Simulation summary

V_O filled by one H in low-density amorphous InGaZnO₄ (mass density 5.53 g/cm³), no. of sampled sites that can trap electrons: 24, Fermi level position: CBM / DD-PBE0 (remark: a learned potential made the glass; not checked against measurements) / share of sites whose stable charge is +1 58 % / share of sites whose stable charge is -1 42 %